We ran PBEsol on perovskite SrTiO3 with 4 Ba for Sr in 8 formula units (one quasi-random cell, (001) film clamped to the lattice of SrVO3, space group P42mc) (remark: not checked against measurements; for one orientation of the dopants) and found that its strain energy E_strain relative to the zero-stress cell is 92.5 meV per formula unit, its in-plane stress (σ_xx + σ_yy)/2 (tensile positive) is -7.3 GPa and its imposed biaxial strain (positive values are tensile) is -3.31 %.
We ran PBEsol on Ti at the Σ11 (113)[11̄0] STGB in bcc Mo (one solute atom per 0.99 nm²) (remark: the same calculation in r2SCAN missed its lab check) and found that its solute segregation energy to the lowest-energy site from a substitutional site in bulk Mo (negative if bound) is -0.20 eV.
When HfCl4 adsorbed on a full inhibitor layer of 3-hexyne (bound by hexyne + H* → C6H11*; 2.8 per nm²), less one molecule per cell, on Cu₂O(100) with a bridging OH density of 5.6 nm⁻², as a model of the native oxide on Cu (1.43 nm² cell) is calculated with HSE06-D3(BJ)//r²SCAN+rVV10 (remark: not checked against measurements; includes a rearrangement of the surface), the molecular E_ads, negative for exothermic adsorption is -1.20 eV.
We ran r²SCAN-D4//ωB97X-D3(BJ) on electron-induced dipolar dissociation (DD) of an isolated NI molecule into N⁺ and I⁻ (remark: not checked against measurements) and found that its thermodynamic threshold (T = 0 K) is 13.68 eV.
When an O atom (bonded to 2 Ga and 1 Zn; 2.86 Å from the defect) at interstitial H (charge -1; as H on metal; nearest metals Ga at 1.6 Å, Ga at 2.4 Å, In at 2.4 Å, Zn at 2.5 Å and Zn at 3.2 Å) in a-InGaZnO (In:Ga:Zn = 1:1:2) is calculated with r2SCAN (remark: such values missed their lab check; a learned potential made the glass; usually not the lowest form at this charge), the ¹⁷O C_Q is 4.08 MHz and the electric field gradient asymmetry parameter is 0.88.
When TaFeP (space group Pnma) (r2SCAN structure, axes b < a < c) is calculated with PBEsol, the (ρ₀λ)_a, constant mean free path is 45.9 ×10⁻¹⁶ Ω m², the (ρ₀λ)_b, constant mean free path is 31.4 ×10⁻¹⁶ Ω m², the ρλ along the c axis at constant λ is 40.9 ×10⁻¹⁶ Ω m² and the product of bulk resistivity and electron mean free path ρ_0λ (constant λ, conductivity averaged over directions) is 38.4 ×10⁻¹⁶ Ω m².
When an N atom (bonded to 2 O) of intact adsorbed NO2 on clean Cu(111) (coverage 1.14 per nm²) is calculated with r²SCAN ΔSCF on r²SCAN+rVV10 geometries (remark: not checked against measurements), the N 1s chemical shift from nitrogen bonded to 3 H in the free NH₃ molecule, vacuum-referenced by adding the adsorbate-free surface's work function is -0.10 eV, the nitrogen 1s chemical shift (initial-state part, relative to nitrogen bonded to 3 H in NH₃ vapour, after adding the work function of the surface without adsorbates) is 5.18 eV and the core-hole relaxation component of the nitrogen 1s binding energy shift relative to N bonded to 3 H in an isolated NH₃ molecule, vacuum-aligned by adding the work function of the adsorbate-free slab is -5.28 eV.
When the C interstitial (Cᵢ) in beta-trisilicon tetranitride (net spin 1 μB at charge +1 and 2 μB at charge 0, in a metastable form at charge +1) is calculated with HSE06 (remark: from an extrapolated curve; such values missed their lab check), the energy released on relaxing charge state +1 from the equilibrium geometry of charge state 0 to its own is 1.76 eV.
When gaseous HfCp(OH) (name: (cyclopentadienyl)(hydroxo)hafnium) is calculated with ωB97M-V//ωB97X-D3(BJ) (remark: spin-contaminated), the S–T gap E_triplet − E_singlet (without ZPVE) is 0.35 eV.
We ran r²SCAN-D4//ωB97X-D3(BJ) on gaseous CF3CH2OCF2CHF2 (name: 1,1,2,2-tetrafluoroethyl 2,2,2-trifluoroethyl ether) (remark: not checked against measurements) and found that its adiabatic EA with the anion optimized to a complex of weakly interacting fragments is 1.10 eV and its E(neutral) − E(anion) at the optimised anion geometry (weakly bound fragments) is 5.06 eV.
We ran ωB97M-V/SMD//B3LYP-D4 with 12 explicit outer waters on the aqueous equilibrium [ZrF6]²⁻ + F⁻ ⇌ [ZrF7]³⁻ (remark: this method missed its lab check; the method's mean absolute error on like measurements is 1.8 log units) and found that its decadic logarithm of the complexation constant at 25 °C is -4.3 and its standard molar Gibbs energy of reaction at 25 °C is 24.4 kJ mol⁻¹.
When an O atom (bonded to C and Si, and to Al of the surface; O-C 1.45 Å, O-Si 1.74 Å, O-surface Al 2.07 Å) of intact adsorbed Si(OEt)4 on bare NiAl(110) surface (coverage 1.08 per nm²) is calculated with r²SCAN on r²SCAN+rVV10 geometries (remark: partly dissociated, with a bond stretched by over 18%), the O Bader charge (ground state) is -1.46 e, the Bader charge of O with the core hole (hole charge included) is -0.87 e and the Bader electrons gained by the adsorbate upon core-hole creation (overestimates the charge transfer) is 0.52.
We ran rev-vdW-DF2 on the (102) surface of IrSi (space group Pnma) (outer planes as cut: Si/Ir/Si/Ir at depths of 0.0/0.1/0.4/1.0 Å, axes: 5.6 × 3.3 × 6.3 Å) (remark: not checked against measurements) and found that its surface formation energy is 2.89 J m⁻².
We ran B3LYP-D4/C-PCM on the third transition state in the aqueous cleavage of the Ti-N bond of Ti(OOH)(OH)2-NHTi(OH)3 (a cluster model of titanium nitride in peroxide) by HF2⁻ (3 further explicit waters, etchant at 1 mol/L, a path on which the metal first binds the new group; at this point: Ti-N breaks) and found that its Ti–N(leaving group) distance is 3.316 Å and its modulus of the imaginary frequency ω_i is 50 cm-1.
We ran harmonic transition-state theory on r²SCAN+rVV10//rev-vdW-DF2 on the reaction CHCH(O)CHC* → CCHCH(C)O* + H* on Ru(0001) (remark: the same calculation in rev-vdW-DF2 missed its lab check on barriers) and found that its log10(k_f/s⁻¹) at 200 °C is 10.4, its log10(k_f/s⁻¹) at 300 °C is 10.9, its log10(k_f/s⁻¹) at 400 °C is 11.3 and its 300 °C reverse rate constant per site at unit coverages, log10(k/s⁻¹) is 7.1.
When gaseous NiF2⁻ (doublet, anion of: nickel difluoride) is calculated with ωB97X-D3(BJ), the Hirshfeld charge on Ni is -0.10 e, the Hirshfeld net atomic charge on each fluorine is -0.45 e, the integrated spin density on the Ni atom (Hirshfeld partitioning) is 0.94 and the integrated spin density on each F atom (Hirshfeld partitioning) is 0.03.